Simulation summary

## reaction Ru(cod)* → Ru* + cod* on Ru(0001), cod: 1,5-cyclooctadiene
harmonic transition-state theory on r2SCAN+rVV10//rev-vdW-DF2 results
remark: the same calculation in rev-vdW-DF2 missed its lab check on barriers; DFT didn't follow the whole path
log10 kf(200 °C) in s⁻¹: -2.1
log10 kf(300 °C) in s⁻¹: 0.5
log10 kf(400 °C) in s⁻¹: 2.3
lg(k_rev/s⁻¹) at 300 °C, site-normalised, unit coverages: -1.7

## O-transfer step from adsorbed CH3CCHC(C)O to the Mo(321) surface, CH3CCHC(C)O* → CH3CCHCC* + O*
harmonic transition-state theory on rev-vdW-DF2 results
remark: this method missed its lab check on barriers
log10 kf(200 °C) in s⁻¹: 7.3
log10 kf(300 °C) in s⁻¹: 8.3
log10 kf(400 °C) in s⁻¹: 9.1
lg(k_rev/s⁻¹) at 300 °C, site-normalised, unit coverages: -5.8

## O-transfer step from adsorbed IrO2 to the Ir(211) surface, IrO2* → IrO* + O*
harmonic transition-state theory on optB88-vdW//rev-vdW-DF2 results
remark: the same calculation in rev-vdW-DF2 missed its lab check on barriers
log10 kf(200 °C) in s⁻¹: 9.5
log10 kf(300 °C) in s⁻¹: 10.2
log10 kf(400 °C) in s⁻¹: 10.6
lg(k_rev/s⁻¹) at 300 °C, site-normalised, unit coverages: 1.7

## the reaction HMe-amd* → Me-amd* + H* on Rh(111), HMe-amd: N,N'-dimethylacetamidine, Me-amd: N,N'-dimethylacetamidinate
harmonic transition-state theory on r2SCAN+rVV10//rev-vdW-DF2 results
remark: the same calculation in rev-vdW-DF2 missed its lab check on barriers; the slab's lower magnetic state isn't used
log10 kf(200 °C) in s⁻¹: 7.9
log10 kf(300 °C) in s⁻¹: 9.1
log10 kf(400 °C) in s⁻¹: 9.9
lg(k_rev/s⁻¹) at 300 °C, site-normalised, unit coverages: 5.6
log₁₀ of the surface reaction probability per collision from the gas phase at 300 °C: 0.0